Calculated properties

r²SCAN predicts that the (311) surface of ZrRh4Ir [F-43m] has a surface energy of 1.54 J/m2.
r²SCAN predicts that the (10-17) surface of Sc3N [R-3m] has a surface energy of 1.41 J/m2.
r²SCAN gives aluminium phosphate(100) surface [I-4, No. 82] a surface energy of 0.46 J/m2.
r²SCAN predicts that ordered Mg0.5Cd0.5O(001) surface [I41/amd, No. 141] has a surface energy of 0.91 J/m2.
r²SCAN gives Al2GaMnAs4(103) surface [I-42m, No. 121] a surface energy of 0.74 J/m2.
r²SCAN gives the (010) surface of Be15Al4O21 [Cm] a surface energy of 1.59 J/m2.
r²SCAN gives CuNi4Co3(102) surface [P4/mmm, No. 123] a surface energy of 2.39 J/m2.
r²SCAN predicts that Ti5Si2C3 MAX phase(01-12) surface has a surface energy of 2.01 J/m2.
r²SCAN predicts that GaNi2As(001) surface [Pmn21, No. 31] (spin-restricted) has a surface energy of 1.36 J/m2.
r²SCAN gives RhCo2(11-22) surface [P63/mmc, No. 194] a surface energy of 2.40 J/m2.
r2SCAN+rVV10 predicts that the (001) surface of Li3CaCuTe3 [P21/m] has a surface energy of 0.33 J/m2.
GGA-PBEsol predicts that Pd8CoCa6Si3(130) surface [C2/m, No. 12] (spin-restricted) has a surface energy of 1.14 J/m2.
r2SCAN+rVV10 gives Cd2AgTlTe3(10-11) surface [P63/mmc, No. 194] a surface energy of 0.29 J/m2.
r2SCAN+rVV10 gives Al3BiTe3(100) surface [C2221, No. 20] a surface energy of 0.55 J/m2.
r²SCAN gives SnInMn2Ti4(111) surface [P-4m2, No. 115] a surface energy of 1.61 J/m2.
r²SCAN gives Ga4Mg4AgK2NOF24(100) surface [Pm, No. 6] (remark: may be polar) a surface energy of 0.50 J/m2.
r²SCAN gives BeCoW(101) surface [Imma, No. 74] a surface energy of 3.21 J/m2.
r²SCAN predicts that ZnCo2Ge(20-21) surface [P-6m2, No. 187] has a surface energy of 1.09 J/m2.
r²SCAN gives K6RbCs2P3(10-12) surface [P-3m1, No. 164] (remark: may be polar) a surface energy of 0.25 J/m2.
r²SCAN predicts that NiCo3Fe4(11-4) surface [P2/m, No. 10] has a surface energy of 2.47 J/m2.
r2SCAN+D4 predicts that the (010) surface of BiSb [Pmma] has a surface energy of 0.33 J/m2.
r2SCAN+rVV10 gives the (001) surface of KTaMoO6 [P4bm] (remark: may be polar) a surface energy of 0.89 J/m2.
r²SCAN predicts that Al2Ga2AuCu(100) surface [P4mm, No. 99] has a surface energy of 1.20 J/m2.
r2SCAN+rVV10 predicts that TaOI2Cl(10-1) surface [C2/m, No. 12] has a surface energy of 0.14 J/m2.